Simulation summary

## orthorhombic ScLuTe3 (space group Cmc2_1, orthorhombic)
HSE06+D3(BJ) results
calculated bandgap energy: 1.0 eV

## orthorhombic Au2ZnSiS4 (space group Pmn2_1, orthorhombic)
DD-PBE0+SOC results
calculated bandgap energy: 2.4 eV

## orthorhombic AlSbO4 (space group Cmcm, orthorhombic), using the AlAsO4 cell parameters
LAK results
calculated bandgap energy: 2.5 eV

## Li6S2Se (space group I4/mmm)
HSE06 hybrid DFT results
calculated bandgap energy: 4.1 eV

## Mo3Ir2Cu3 (space group Amm2)
AM05 results
calculated bandgap energy: 0.0 eV

## rhombohedral Sr2Pd3In (space group R-3m, rhombohedral)
HSEsol results
calculated bandgap energy: 0.0 eV

## Bi2S2Te (space group Cm)
r2SCAN0 results
calculated bandgap energy: 1.6 eV

## orthorhombic SrAg2AlGe (space group Imm2, orthorhombic)
HISS results
calculated bandgap energy: 0.0 eV